{"compound": "o-HfO2", "space_group": "Pca21, no. 29", "system": "Ta_Hf-Zr_Hf pair, charge 0, spin 1/2, about C1 symmetry, nucleus: O with 3 Hf at 2.03 to 2.14 Å, 3.47 Å from the atom with the most spin", "method": "r²SCAN on HSE06 geometries", "remark": "the electron may be partly the host's own; in a test radical the isotropic part was over 25% off the all-electron value", "¹⁷O isotropic hyperfine coupling constant [MHz]": -7.42, "axial component of the ¹⁷O hyperfine tensor, (A∥ − A_iso)/2 [MHz]": -1.10}